First-principles data

DFT-r2SCAN gives a (0001)-oriented alpha-MnAs surface (terminated by a half layer of As, with Mn beneath) a tensile surface stress averaged over directions of 0.7 N/m.
DFT-r2SCAN predicts that a dilute solid solution of nickel in γ-TiAl (remark: it replaces Al; with a chemical potential of -0.74 eV for the replaced atom) has a heat of solution from its element of -0.45 eV.
r2SCAN+rVV10 gives CuTeSe [Pnma] a layer spacing in the crystal of 6.96 Å and a shortest contact between layers of 3.32 Å.
r2SCAN+rVV10 predicts that a (101)-oriented InAsS3 surface [Pnma] (As-terminated, with S and S beneath) has an outer atoms move out from slab middle (As) of -0.24 Å.
r2SCAN+rVV10 predicts that the (001) surface of C18H12CuKN2O2 [P-1] (ending in H (out of CH) over H, H (out of CH), C, C, C, C (out of CH), 2 H, C, C (out of CH) and CH, from the bulk band edges) has an ionization energy of 3.86 eV.
DFT-r2SCAN predicts that a (001)-oriented MgSe2 surface [Pnnm] (MgSe2-terminated, with MgSe2 beneath, from the bulk band edges) has an ionization energy of 5.52 eV.
DFT-HSE06 gives a (103)-oriented Sc2SeS2 surface [Immm] (S-terminated, with Sc2Se beneath, from the bulk band edges) an ionization energy of 6.11 eV.
DFT-HSE06 gives the (100) surface of La3BiO3 [C2/m] (ending in O over La2Bi, from the bulk band edges) an electron affinity of 1.49 eV.
DFT-HSE06 gives diffusion of the Sn_{Al}-V_{Al} complex in zinc blende AlAs (q = -2) (remark: this method missed its lab check) a migration barrier (in all three dimensions) of 1.97 eV.
DFT-r2SCAN predicts that a neutral O vacancy in BaGe4O9 [P321] (site 3f at 0.52 0 0.5, O-rich) has a unrelaxed formation energy of 4.61 eV and a change of net moment of 0.0 μB.
DFT-r2SCAN gives a (021)-oriented NaHSO4·H2O surface [Cc] (Na-terminated, with 2 O beneath and, on the other side, H-terminated, with O beneath) a mean surface energy of 0.30 J/m² and a mean tensile surface stress averaged over directions of 0.5 N/m.
DFT-HSE06 gives the (11-20) surface of SnGe7Te8 [R3m] (ending in Ge4Te4 over SnGe3Te4, from the bulk band edges) an ionization energy of 4.57 eV.